Simulation summary

a mean-field microkinetic model on RPBE//rev-vdW-DF2 (worse than guessing on published processes) run on [RhCl(PF3)2]2 + O2 + CH3OH thermal ALD of Rh on an Rh(111) substrate, reactants dosed in the order listed, doses: 10 Pa for 2 s then 100 Pa for 10 s then 100 Pa for 10 s, with 5 s purges (remark: this model missed its lab check; no growth of Rh, with solid RhO2 favoured; that may be false, as this functional puts deposition too far uphill) finished: net number of Rh atoms deposited per unit area per cycle at 200 °C = 0.00 atoms/nm², net number of Rh atoms deposited per unit area per cycle at 300 °C = 0.00 atoms/nm²